Computed values

## ordered In0.75Al0.25As (P-43m, cubic), Cr(i), ordered alloy
DD-RSH-CAM results
d_NN(Cr–As) at q = +2: 2.58 Å
d_NN(Cr–As) at q = +1: 2.62 Å